First-principles data

Q: What does r2SCAN+rVV10 give for the reaction F* + H* → HF(g) (recombinative desorption) at the two atoms of one dimer (Ge-F and Ge-H) on otherwise H-covered Ge(001)-2×1 (2.56 nm² cell)?
A: The d(F–H) at the TS (bond formed) is 1.21 Å, the R(Ge-H) in the transition-state geometry, bond broken is 1.84 Å, the R(Ge-F) in the transition-state geometry, bond broken is 2.03 Å and the lower bound on the imaginary vibrational wavenumber of the transition state is 1044 1/cm.